Calculated properties

gaseous AgBr, name: silver monobromide by ωB97M-V//ωB97X-D3(BJ) => Br 4p weight in the hole orbital created by vertical ionization 96 %, root-mean-square (RMS) radius of the orbital from which the electron is removed in vertical ionization 1.4 Å